{"formula": "Mo thermal ALD on Mo(110) with a MoCp2H2–CH3CH2I–H2 pulsing sequence", "case": "doses: 10 Pa for 2 s then 100 Pa for 10 s then 100 Pa for 10 s, with 5 s purges", "xc": "a mean-field microkinetic model on r2SCAN+rVV10//rev-vdW-DF2 (worse than guessing on published processes)", "remark": "this model missed its lab check; the model has no sink for the precursor's carbon, so any that stays limits growth; no growth of Mo, with solid MoC favoured; that may be false, as this functional puts deposition too far uphill; not yet steady", "net Mo gain per ALD cycle at a substrate temperature of 300 °C [atoms/nm²]": 0.0065, "net Mo gain per ALD cycle at a substrate temperature of 400 °C [atoms/nm²]": 0.020}
{"formula": "thermal ALD of MoSi2 on Si-terminated tetragonal MoSi2(112) from MoH2Cp2, then SiH2I2", "case": "doses: 10 Pa for 2 s then 100 Pa for 10 s, with 5 s purges", "xc": "a mean-field microkinetic model on optB88-vdW//rev-vdW-DF2 (worse than guessing on published processes)", "remark": "this model missed its lab check; growth from the precursor alone may be false; the model has no sink for the precursor's carbon, so any that stays limits growth; some by-products' volatility is assumed; saturation is unsure, as dense layers rebuild the surface; no growth of MoSi2, with solid SiC favoured; that may be false, as this functional puts deposition too far uphill", "net Mo gain per ALD cycle at a substrate temperature of 100 °C [atoms/nm²]": 0.00, "net Si gain per ALD cycle at a substrate temperature of 100 °C [atoms/nm²]": 0.00, "net Mo gain per ALD cycle at a substrate temperature of 300 °C [atoms/nm²]": 0.00, "net Si gain per ALD cycle at a substrate temperature of 300 °C [atoms/nm²]": 0.00, "net Mo gain per ALD cycle at a substrate temperature of 400 °C [atoms/nm²]": 0.00, "net Si gain per ALD cycle at a substrate temperature of 400 °C [atoms/nm²]": 0.00}
{"formula": "thermal ALD of Mo3Si on Si-terminated Mo3Si(110) using MoI4 and then SiH3Cl", "case": "doses: 10 Pa for 2 s then 100 Pa for 10 s, with 5 s purges", "xc": "a mean-field microkinetic model on optB88-vdW//rev-vdW-DF2 (worse than guessing on published processes)", "remark": "this model missed its lab check; growth from the precursor alone may be false; some by-products' volatility is assumed; self-limited growth, off the film's composition; the amount may depend on the film's assumed reach", "net Mo gain per ALD cycle at a substrate temperature of 200 °C [atoms/nm²]": 18, "net Si gain per ALD cycle at a substrate temperature of 200 °C [atoms/nm²]": 35}